Calculated properties

Formula, Space group, System, Functional, Remark, Result
TaRuPtCo, "Pmmm, orthorhombic", at 7.5 GPa, PBE, -, volume 13.8 Å³ per atom
AlZn, P-6m2, -, PET-OMAD-S (machine-learned potential), without LO-TO splitting, highest zone-center phonon frequency 273 cm⁻¹
Cs4Rb2Fe2O5, C2/m, -, PBE+U, -, largest spin moment on one atom 3.650 μB
SnWO5, Amm2, -, PBEsol, -, volume 14.0 Å³ per atom